Relaxed structures from a DFT study of O2 adsorbed on Rh(211) precovered with 2.8 CH2CHCH2 per nm²

They can include metastable forms and reference structures, such as a clean host or a free molecule. Learned potentials proposed many of the starting structures, and made any amorphous part.

A slab (C9H15O2Rh72), relaxed in rev-vdW-DF2 with the first 36 atoms held:
98
Lattice="10.4379 0 0 -2.0876 10.227 0 0 0 25" pbc="T T F"
Rh 9.394 0.852 6
Rh 7.307 2.557 6
Rh 5.219 4.261 6
Rh 3.131 5.966 6
Rh 1.044 7.67 6
Rh -1.044 9.375 6
Rh 3.479 0 6.778
Rh 1.392 1.704 6.778
Rh -0.696 3.409 6.778
Rh 7.654 5.114 6.778
Rh 5.567 6.818 6.778
Rh 3.479 8.523 6.778
Rh 5.915 0.852 7.556
Rh 3.827 2.557 7.556
Rh 1.74 4.261 7.556
Rh -0.348 5.966 7.556
Rh 8.002 7.67 7.556
Rh 5.915 9.375 7.556
Rh 0 0 8.334
Rh 8.35 1.704 8.334
Rh 6.263 3.409 8.334
Rh 4.175 5.114 8.334
Rh 2.088 6.818 8.334
Rh 0 8.523 8.334
Rh 2.436 0.852 9.112
Rh 0.348 2.557 9.112
Rh 8.698 4.261 9.112
Rh 6.611 5.966 9.112
Rh 4.523 7.67 9.112
Rh 2.436 9.375 9.112
Rh 6.959 0 9.89
Rh 4.871 1.704 9.89
Rh 2.783 3.409 9.89
Rh 0.696 5.114 9.89
Rh -1.392 6.818 9.89
Rh 6.959 8.523 9.89
Rh 9.387 0.845 10.643
Rh 7.296 2.551 10.644
Rh 1.035 7.649 10.65
Rh -1.05 9.368 10.642
Rh 5.204 4.249 10.664
Rh 3.125 5.951 10.656
Rh 1.385 1.687 11.397
Rh 9.723 3.397 11.405
Rh 7.628 5.103 11.432
Rh 5.556 6.808 11.435
Rh 3.483 8.49 11.435
Rh 1.383 10.204 11.403
Rh 5.921 0.858 12.151
Rh 3.83 2.552 12.237
Rh 1.756 4.251 12.196
Rh -0.349 5.975 12.217
Rh 7.995 7.668 12.191
Rh 5.913 9.367 12.232
Rh 10.433 0.004 13
Rh 8.341 1.703 13.018
Rh 6.258 3.39 13.019
Rh 4.159 5.103 12.995
Rh 2.073 6.812 13.01
Rh 0.003 8.518 13.009
Rh 2.427 0.815 13.68
Rh 0.318 2.532 13.677
Rh 8.692 4.263 13.706
Rh 2.424 9.374 13.679
Rh 6.577 5.937 13.801
Rh 4.496 7.657 13.856
Rh 6.953 0.036 14.48
Rh 4.861 1.658 14.492
Rh 2.707 3.309 14.508
Rh 0.673 5.024 14.478
Rh -1.382 6.806 14.473
Rh 7.013 8.601 14.481
H 5.186 4.771 15.734
H 3.045 6.339 15.684
C 5.814 5.67 15.763
C 3.732 7.175 15.81
H 0.164 0.05 15.944
C 5.119 6.931 15.961
H -0.044 8.507 16.025
C 7.794 9.501 16.226
O 6.671 0.674 16.289
O 5.567 1.522 16.294
C -0.798 7.744 16.257
H 3.309 8.065 16.285
H 6.718 5.532 16.373
H 5.684 7.733 16.449
C 2.386 2.605 16.524
C 1.102 4.795 16.527
C 8.293 8.188 16.487
H 1.451 2.036 16.57
C 2.331 4.017 16.582
H 6.945 9.864 16.815
H 3.266 2.087 16.91
H 0.199 4.274 16.883
H 3.246 4.549 16.862
H 1.197 5.809 16.934
H -0.447 6.945 16.916
H 7.664 7.519 17.082

A slab (C9H15O2Rh72), relaxed in rev-vdW-DF2 with the first 36 atoms held:
98
Lattice="10.4379 0 0 -2.0876 10.227 0 0 0 25" pbc="T T F"
Rh 9.394 0.852 6
Rh 7.307 2.557 6
Rh 5.219 4.261 6
Rh 3.131 5.966 6
Rh 1.044 7.67 6
Rh -1.044 9.375 6
Rh 3.479 0 6.778
Rh 1.392 1.704 6.778
Rh -0.696 3.409 6.778
Rh 7.654 5.114 6.778
Rh 5.567 6.818 6.778
Rh 3.479 8.523 6.778
Rh 5.915 0.852 7.556
Rh 3.827 2.557 7.556
Rh 1.74 4.261 7.556
Rh -0.348 5.966 7.556
Rh 8.002 7.67 7.556
Rh 5.915 9.375 7.556
Rh 0 0 8.334
Rh 8.35 1.704 8.334
Rh 6.263 3.409 8.334
Rh 4.175 5.114 8.334
Rh 2.088 6.818 8.334
Rh 0 8.523 8.334
Rh 2.436 0.852 9.112
Rh 0.348 2.557 9.112
Rh 8.698 4.261 9.112
Rh 6.611 5.966 9.112
Rh 4.523 7.67 9.112
Rh 2.436 9.375 9.112
Rh 6.959 0 9.89
Rh 4.871 1.704 9.89
Rh 2.783 3.409 9.89
Rh 0.696 5.114 9.89
Rh -1.392 6.818 9.89
Rh 6.959 8.523 9.89
Rh 9.389 0.839 10.647
Rh 7.305 2.555 10.637
Rh 5.201 4.248 10.662
Rh 3.123 5.952 10.659
Rh 1.037 7.652 10.659
Rh -1.053 9.36 10.654
Rh 1.393 1.683 11.401
Rh 9.732 3.392 11.402
Rh 7.635 5.1 11.409
Rh 5.538 6.819 11.436
Rh 3.468 8.504 11.436
Rh 1.386 10.202 11.422
Rh 5.917 0.849 12.156
Rh 3.832 2.553 12.236
Rh 1.757 4.252 12.197
Rh -0.339 5.972 12.223
Rh 8 7.681 12.189
Rh 5.905 9.359 12.238
Rh 0.002 0.009 13.017
Rh 8.349 1.705 13.006
Rh 6.261 3.395 13.018
Rh 4.183 5.108 13.031
Rh 2.076 6.799 12.99
Rh -0.004 8.517 13.024
Rh 2.437 0.83 13.69
Rh 0.331 2.527 13.681
Rh 8.688 4.243 13.694
Rh 6.605 5.942 13.688
Rh 2.434 9.376 13.782
Rh 4.519 7.655 13.878
Rh 7.008 0.077 14.471
Rh 4.885 1.706 14.49
Rh 2.733 3.338 14.504
Rh 0.651 5.011 14.474
Rh 8.992 6.75 14.468
Rh 7 8.553 14.483
H 2.429 6.634 15.491
C 3.026 7.531 15.694
C 2.292 8.771 15.807
C 4.394 7.35 16.008
H 1.215 8.655 15.964
H 4.759 6.338 16.21
O 6.778 0.808 16.262
O 5.66 1.637 16.269
H -1.999 9.966 16.256
C 7.57 9.31 16.384
H 2.745 9.547 16.434
C 0.949 4.766 16.543
C -1.36 7.268 16.491
C 2.543 2.787 16.569
C 2.275 4.179 16.559
H -0.487 7.92 16.623
C 7.789 7.918 16.564
H 4.899 8.152 16.555
H 1.707 2.09 16.689
H 3.115 4.855 16.751
H 0.133 4.102 16.862
H 6.964 7.309 16.946
H 6.704 9.784 16.855
H 3.501 2.436 16.959
H 0.882 5.77 16.979
H -1.286 6.319 17.033

A slab (C9H15O2Rh72), relaxed in rev-vdW-DF2 with the first 36 atoms held:
98
Lattice="10.4379 0 0 -2.0876 10.227 0 0 0 25" pbc="T T F"
Rh 9.394 0.852 6
Rh 7.307 2.557 6
Rh 5.219 4.261 6
Rh 3.131 5.966 6
Rh 1.044 7.67 6
Rh -1.044 9.375 6
Rh 3.479 0 6.778
Rh 1.392 1.704 6.778
Rh -0.696 3.409 6.778
Rh 7.654 5.114 6.778
Rh 5.567 6.818 6.778
Rh 3.479 8.523 6.778
Rh 5.915 0.852 7.556
Rh 3.827 2.557 7.556
Rh 1.74 4.261 7.556
Rh -0.348 5.966 7.556
Rh 8.002 7.67 7.556
Rh 5.915 9.375 7.556
Rh 0 0 8.334
Rh 8.35 1.704 8.334
Rh 6.263 3.409 8.334
Rh 4.175 5.114 8.334
Rh 2.088 6.818 8.334
Rh 0 8.523 8.334
Rh 2.436 0.852 9.112
Rh 0.348 2.557 9.112
Rh 8.698 4.261 9.112
Rh 6.611 5.966 9.112
Rh 4.523 7.67 9.112
Rh 2.436 9.375 9.112
Rh 6.959 0 9.89
Rh 4.871 1.704 9.89
Rh 2.783 3.409 9.89
Rh 0.696 5.114 9.89
Rh -1.392 6.818 9.89
Rh 6.959 8.523 9.89
Rh 9.387 0.841 10.643
Rh 7.298 2.549 10.64
Rh -1.048 9.363 10.644
Rh 5.205 4.247 10.659
Rh 3.126 5.95 10.66
Rh 1.037 7.649 10.656
Rh 1.385 1.688 11.398
Rh 9.724 3.397 11.405
Rh 7.627 5.106 11.44
Rh 5.557 6.805 11.434
Rh 3.483 8.499 11.423
Rh 1.384 10.201 11.402
Rh 5.923 0.858 12.157
Rh 3.825 2.551 12.235
Rh 1.749 4.263 12.197
Rh -0.336 5.967 12.233
Rh 7.988 7.665 12.202
Rh 5.913 9.365 12.227
Rh 0.002 0.008 12.992
Rh 8.35 1.699 13.012
Rh 6.262 3.374 13.002
Rh 4.156 5.105 12.984
Rh 2.102 6.822 13.03
Rh 0.008 8.516 13.015
Rh 2.434 0.818 13.681
Rh 0.336 2.532 13.675
Rh 8.698 4.25 13.698
Rh 2.434 9.36 13.687
Rh 4.543 7.675 13.807
Rh 6.591 5.896 13.872
Rh 6.946 0.021 14.487
Rh 4.849 1.657 14.489
Rh 2.736 3.318 14.486
Rh 0.666 5.046 14.49
Rh -1.384 6.837 14.471
Rh 7.013 8.618 14.497
H 4.469 4.875 15.445
C 5.172 5.695 15.664
C 4.568 7.005 15.829
H 0.071 0.232 15.858
C 6.503 5.298 15.942
H 6.699 4.226 16.044
H -0.179 8.654 15.981
H 3.493 6.998 16.055
C -0.939 7.9 16.23
C 7.701 9.704 16.196
O 6.736 0.782 16.257
O 5.63 1.629 16.264
H 5.122 7.721 16.45
C 0.547 4.508 16.522
H 7.154 5.942 16.536
C 8.167 8.398 16.497
C 2.547 2.938 16.561
C 1.96 4.238 16.56
H 1.889 2.075 16.715
H -0.126 3.65 16.651
H 6.844 10.101 16.747
H 2.614 5.084 16.791
H -0.576 7.137 16.928
H 3.545 2.827 16.996
H 0.219 5.405 17.054
H 7.532 7.782 17.141

A slab (C9H15O2Rh72), relaxed in rev-vdW-DF2 with the first 36 atoms held:
98
Lattice="10.4379 0 0 -2.0876 10.227 0 0 0 25" pbc="T T F"
Rh 9.394 0.852 6
Rh 7.307 2.557 6
Rh 5.219 4.261 6
Rh 3.131 5.966 6
Rh 1.044 7.67 6
Rh -1.044 9.375 6
Rh 3.479 0 6.778
Rh 1.392 1.704 6.778
Rh -0.696 3.409 6.778
Rh 7.654 5.114 6.778
Rh 5.567 6.818 6.778
Rh 3.479 8.523 6.778
Rh 5.915 0.852 7.556
Rh 3.827 2.557 7.556
Rh 1.74 4.261 7.556
Rh -0.348 5.966 7.556
Rh 8.002 7.67 7.556
Rh 5.915 9.375 7.556
Rh 0 0 8.334
Rh 8.35 1.704 8.334
Rh 6.263 3.409 8.334
Rh 4.175 5.114 8.334
Rh 2.088 6.818 8.334
Rh 0 8.523 8.334
Rh 2.436 0.852 9.112
Rh 0.348 2.557 9.112
Rh 8.698 4.261 9.112
Rh 6.611 5.966 9.112
Rh 4.523 7.67 9.112
Rh 2.436 9.375 9.112
Rh 6.959 0 9.89
Rh 4.871 1.704 9.89
Rh 2.783 3.409 9.89
Rh 0.696 5.114 9.89
Rh -1.392 6.818 9.89
Rh 6.959 8.523 9.89
Rh 9.387 0.843 10.648
Rh 7.301 2.556 10.64
Rh 5.201 4.25 10.659
Rh 3.12 5.956 10.66
Rh 1.034 7.655 10.655
Rh -1.055 9.359 10.651
Rh 1.389 1.686 11.402
Rh 9.727 3.394 11.405
Rh 7.634 5.103 11.41
Rh 5.542 6.816 11.424
Rh 3.468 8.51 11.437
Rh 1.393 10.195 11.437
Rh 5.913 0.846 12.168
Rh 3.826 2.558 12.23
Rh 1.746 4.264 12.197
Rh -0.338 5.959 12.225
Rh 7.997 7.681 12.188
Rh 5.906 9.368 12.234
Rh 0 0.011 13.017
Rh 8.345 1.705 13.015
Rh 6.255 3.41 13.015
Rh 4.177 5.12 13.026
Rh 2.079 6.799 12.984
Rh -0.015 8.519 13.01
Rh 2.43 0.847 13.687
Rh 0.334 2.53 13.68
Rh 8.67 4.253 13.692
Rh 6.594 5.973 13.702
Rh 4.515 7.68 13.805
Rh 2.386 9.35 13.883
Rh 6.987 0.056 14.483
Rh 4.885 1.735 14.481
Rh 2.755 3.36 14.484
Rh 0.63 5.018 14.489
Rh 8.99 6.775 14.461
Rh 6.983 8.553 14.497
H 1.705 7.131 15.481
C 2.448 7.921 15.676
C 3.83 7.497 15.804
H 3.987 6.427 15.993
C 1.967 9.213 15.996
H -1.479 9.568 16.115
O 6.806 0.884 16.236
O 5.728 1.763 16.23
H 0.895 9.349 16.159
C 8.382 8.657 16.315
C -1.314 7.421 16.442
H 4.443 8.143 16.441
C 0.528 4.502 16.535
C 2.601 3.024 16.561
C 1.95 4.294 16.556
C 7.005 8.801 16.615
H 2.609 9.896 16.556
H 1.986 2.133 16.738
H -0.108 3.618 16.668
H -0.248 7.53 16.671
H 2.57 5.169 16.77
H 6.621 9.791 16.875
H 3.61 2.972 16.981
H 8.63 6.63 17.025
H 0.161 5.39 17.056
H 6.489 7.957 17.087

A slab (C9H15O2Rh72), relaxed in rev-vdW-DF2 with the first 36 atoms held:
98
Lattice="10.4379 0 0 -2.0876 10.227 0 0 0 25" pbc="T T F"
Rh 9.394 0.852 6
Rh 7.307 2.557 6
Rh 5.219 4.261 6
Rh 3.131 5.966 6
Rh 1.044 7.67 6
Rh -1.044 9.375 6
Rh 3.479 0 6.778
Rh 1.392 1.704 6.778
Rh -0.696 3.409 6.778
Rh 7.654 5.114 6.778
Rh 5.567 6.818 6.778
Rh 3.479 8.523 6.778
Rh 5.915 0.852 7.556
Rh 3.827 2.557 7.556
Rh 1.74 4.261 7.556
Rh -0.348 5.966 7.556
Rh 8.002 7.67 7.556
Rh 5.915 9.375 7.556
Rh 0 0 8.334
Rh 8.35 1.704 8.334
Rh 6.263 3.409 8.334
Rh 4.175 5.114 8.334
Rh 2.088 6.818 8.334
Rh 0 8.523 8.334
Rh 2.436 0.852 9.112
Rh 0.348 2.557 9.112
Rh 8.698 4.261 9.112
Rh 6.611 5.966 9.112
Rh 4.523 7.67 9.112
Rh 2.436 9.375 9.112
Rh 6.959 0 9.89
Rh 4.871 1.704 9.89
Rh 2.783 3.409 9.89
Rh 0.696 5.114 9.89
Rh -1.392 6.818 9.89
Rh 6.959 8.523 9.89
Rh 9.379 0.834 10.647
Rh 7.291 2.541 10.65
Rh 3.128 5.962 10.637
Rh -1.056 9.356 10.65
Rh 5.207 4.247 10.651
Rh 1.032 7.655 10.651
Rh 1.366 1.696 11.426
Rh 9.739 3.382 11.426
Rh 7.654 5.103 11.394
Rh 5.558 6.802 11.408
Rh 3.466 8.511 11.408
Rh 1.381 10.225 11.394
Rh 5.909 0.861 12.238
Rh 3.812 2.579 12.222
Rh 1.756 4.281 12.172
Rh -0.323 5.955 12.222
Rh 8.012 7.666 12.237
Rh 5.918 9.378 12.197
Rh 8.322 1.705 12.997
Rh 6.26 3.425 13.013
Rh 4.171 5.12 13.012
Rh 2.095 6.816 13.012
Rh 0.016 8.523 13.013
Rh -2.082 10.199 12.997
Rh 2.427 0.818 13.682
Rh 0.298 2.495 13.714
Rh 8.667 4.247 13.682
Rh 6.589 5.954 13.703
Rh 4.514 7.659 13.704
Rh 2.428 9.351 13.703
Rh 4.814 1.676 14.484
Rh 2.796 3.412 14.511
Rh 0.696 5.127 14.511
Rh 9.029 6.756 14.484
Rh 6.953 8.501 14.469
Rh 4.851 10.217 14.469
O 0.322 2.525 15.687
O 1.209 3.611 15.927
H 10.335 0.046 16.013
H 8.416 1.613 16.013
H 4.485 4.853 16.032
H 1.77 7.068 16.033
C 7.721 0.796 16.242
C 3.973 3.899 16.211
C 0.937 6.376 16.212
C 7.585 9.429 16.242
C 4.868 2.751 16.36
C -0.367 7.024 16.36
H 5.941 2.955 16.462
H -0.381 8.116 16.462
C 6.203 9.728 16.466
C 4.375 1.441 16.589
C 8.886 6.279 16.589
H 8.965 5.199 16.749
H 3.301 1.303 16.75
H 6.891 1.081 16.889
H 8.03 8.672 16.89
H 5.004 0.662 17.02
H 3.183 3.971 16.97
H 1.165 5.616 16.971
H 7.996 6.74 17.019
H 5.61 9.002 17.031
